crystal	system	method	remark	result
free-standing (100) slab of polar orthorhombic (Pca21) ZrO2 with 6 cation layers	polar c axis, 1×2 surface cell (51 Å²), unpassivated, 2 Sm_Zr + 1 V_O per cell, Sm in the surface cation layer	r2SCAN on r2SCAN+rVV10 geometries	not checked against measurements; the doped film is only metastable	solution energy (taking up bixbyite Sm2O3 and giving off monoclinic ZrO2) 0.115 eV per Sm; change on doping in the vacuum-level step (face near the dopants minus far face) -1.41 eV
free-standing (001) slab of polar orthorhombic (Pca21) HfO2 with 6 cation layers	polar axis along c, 1×2 supercell (52 Å²) with 2 OH⁻ adsorbed on the positive surface and 2 H⁺ on the negative surface, 2 Sm substituting for Hf and 1 oxygen vacancy, dopants in the outermost cation layer of the negative polar surface	PBEsol on r2SCAN+rVV10 geometries	not checked against measurements	solution energy (taking up bixbyite Sm2O3 and giving off monoclinic HfO2) -0.546 eV per Sm